Computed values

Within HSE, interstitial oxygen near the interfaces of SiO2 with the two polar faces of Al0.25Ga0.75N (0.3 Å into the amorphous SiO2 from interface 2, the N face, (000-1), of Al0.25Ga0.75N against SiO2, bonded to 1 Ga + 1 O + 1 Si at charge +2, bonded to 1 Ga + 1 Si at charge -2) (remark: one site in one model; a metastable level; not converged with the cell's size; an unsure charge correction; its depth differs with its charge; this method missed its lab check) is found to have an ε(-1/-2) − E_VBM, Al0.25Ga0.75N of 1.02 eV, a trap depth below the Al0.25Ga0.75N conduction band edge, -1/-2 transition of 2.70 eV, a thermodynamic transition level ε(-1/-2) relative to the valence band maximum of amorphous SiO2 of 1.88 eV and an E_C − E_t (-1/-2, a-SiO2) of 5.60 eV.